We ran PBE0-D3(BJ) on r2SCAN+rVV10 geometries on the reaction Zn-O + NH3 → Zn-NH2 + H-O of one molecule with one Zn-O bond in amorphous ZnSnO3 (at one 1.96 Å bond picked for a low product, with the attacked Zn bonded to 4 O, and the leaving O to 3 Zn and 1 Sn at angles of 98°, 109° and 148° to the bond) (remark: not checked against measurements; a learned potential made the glass; other bonds change too; the search is unsure in glasses with a metal; includes a lasting rearrangement of the glass) and found that its encounter complex energy relative to the infinitely separated molecule and glass is 0.47 eV.
We ran PBE0-D3(BJ) on r2SCAN+rVV10 geometries on the reaction Se-Se + H2 → Se-H + H-Se of one molecule with one Se-Se bond in a-As2Se3 (one 2.37 Å target bond screened for a low TS, attacked Se coordinated by 1 Se and 1 As, leaving Se coordinated by 1 Se and 1 As at 86° to the bond) (remark: not checked against measurements; a learned potential made the glass) and found that its encounter complex energy relative to the infinitely separated molecule and glass is -0.04 eV.